With DFT (r2SCAN), we obtain for a 2D slab of Hf3TiS8 (hafnium titanium sulfide) a VBM depth below vacuum of 6.6 eV.
Calculations on Sb4SSe3I4 (Pm) with PBEsol+D3(BJ) (remark: doubtful) yield a direction-averaged hole mass mh (harmonic mean) of 1.016 m₀.
With DFT (LDA), we obtain for HfTiB2 (hafnium titanium boride) (P21/m) (-0.5% biaxial strain parallel to (001)) a volume per atom of 11 Å³/atom.
With SCAN, we obtain for HfZrN2 (hafnium zirconium nitride) (P-6m2) a volume per atom of 12 Å³/atom.
With DFT-PBE, we obtain for GeSi2N4 (P21/m) a shortest bond length from N to its first coordination sphere of 1.740 Å and a longest N bond length in the first coordination shell of 1.865 Å.
With DFT-PBEsol, we obtain for TaVMoO8 (tantalum vanadium molybdenum oxide) (Cm) (-4.5% biaxial (100) strain at constant perpendicular cell length) a calculated bandgap of 1.0 eV.
With PBE0@PBE, we obtain for PbNb2O6 (lead niobium oxide) (R3) (+1.5% biaxial (0001) strain at constant perpendicular cell length) a calculated bandgap of 5.1 eV.
Calculations on Zn2GaAl3O8 (zinc gallium aluminum oxide) (Cm) with DFT-PBE yield an electron band mass of 0.30 m₀.
With DFT-PBE, we obtain for BaSrTi2O6 (barium strontium titanium oxide) (P4/mmm) (+1.5% biaxial (100) strain at constant perpendicular cell length) (remark: doubtful) a direction-averaged hole mass mh (harmonic mean) of 1.140 m₀.
Calculations on CrTiN2 (P4/mmm) (-1% uniaxial strain along [001]) with DFT-PBE yield a unit-cell edge length a of 2.982 Å, a length of lattice vector c of 4.141 Å, a crystal density of 5.769 g/cm³, an avg. NN distance rNN of 2.070 Å, a shortest bond length from Cr to its first coordination sphere of 2.070 Å and a longest Cr bond length in the first coordination shell of 2.108 Å.
Calculations on W4S5Se3 (Cm) (Cm-type order, 45% pairs of dissimilar atoms) with PBE+D3(BJ) yield a total energy with respect to the Cm configuration with 35% unlike-atom pairs of -4.512 meV atom⁻¹.
With DFT-PBE, we obtain for Ta5N6 (tantalum nitride) (P63/mcm) (uniaxial strain ε = +0.5% along [11-20]) a strain energy of 0.351 meV atom⁻¹ and a longitudinal stress in uniaxial tension (+) or compression (−) of 2.154 GPa.
With DFT-PBE, we obtain for Rb4CuPBr3 (P-6m2) a DOS within ~0.2 eV of EF of 0.226 states/eV per atom and a maximum local spin moment of 0.026 μB.
Calculations on Pb3CdSe2Te2 (R3m) (+1.5% shear strain between [11-20] and [1-100]) with DFT-PBEsol yield a direction-averaged hole mass mh (harmonic mean) of 0.273 m₀, a strain energy of 0.415 meV atom⁻¹ and a τ_shear of 0.304 GPa.
With SevenNet-0 (machine-learned potential), we obtain for HfTiO4 (hafnium titanium oxide) (P4/nbm) (-0.8% biaxial strain parallel to (001)) a strain energy of 1.751 meV atom⁻¹ and an avg. in-plane stress (+ = tension) of -3.342 GPa.
With hybrid DFT (HSE06), we obtain for Ag3VO4 (silver vanadium oxide) (C2/c) (-2.25% biaxial strain parallel to (001)) a calculated bandgap of 2.0 eV.
With EAM (force field), we obtain for the Ta-Mo compound Ta3Mo5 (Pmmm) a VRH shear modulus G of 99.85 GPa, a Young's modulus (Voigt–Reuss–Hill average) of 262.9 GPa, a Poisson's ratio (Voigt–Reuss–Hill average) of 0.317, a speed of sound (longitudinal, polycrystalline) of 5.358 km/s, a transverse wave speed cT in a polycrystalline solid of 2.775 km/s and a ΘD (elastic) of 364.2 K.
Calculations on TiMoPt2Ni2 (C2/m) (-1% biaxial strain in the (001) plane) with DFT-PBE yield a DOS within ~0.2 eV of EF of 0.795 states/eV per atom, a strain energy of 2.803 meV atom⁻¹ and an avg. in-plane stress (+ = tension) of -2.979 GPa.
Calculations on Au3Cu3Sn2 (Amm2) (+3.38% shear strain between [001] and [100]) with DFT (r2SCAN) yield a DOS within ~0.2 eV of EF of 0.245 states/eV per atom.
Calculations on CuCrS2 (copper chromium sulfide) (R3m) (+3% biaxial strain parallel to (0001)) with DFT-PBEsol yield a frequency of the lowest Γ-point optical mode (negative values denote imaginary frequencies) of 74.25 1/cm.
Calculations on WMo3Te8 (tungsten molybdenum telluride) (Imm2) (under an applied pressure of 1.5 GPa) with DFT (r2SCAN) yield a calculated bandgap of 0.8 eV.
Calculations on the Fe-Co-Mn compound Fe2CoMn (P4/mmm) with DFT-PBEsol (remark: doubtful) yield a crystal density of 8.956 g/cm³, an avg. NN distance rNN of 2.445 Å, a unit-cell edge length a of 2.451 Å, a length of lattice vector c of 20.88 Å and an average distance from the Mn site to its 12 nearest neighbors of 2.450 Å.
With DFT-PBE, we obtain for Co2Al5 (C2/m) (+2.4% biaxial strain in the (100) plane) a DOS within ~0.2 eV of EF of 0.442 states/eV per atom.
With DFT (LDA), we obtain for CuPt-ordered InGaP2 (R3m) a calculated bandgap of 0.5 eV. Experimentally, InGaP2 (R3m) has a band gap of 1.85 eV (CuPt-ordered, 298 K, ordered alloy, smallest gap observed).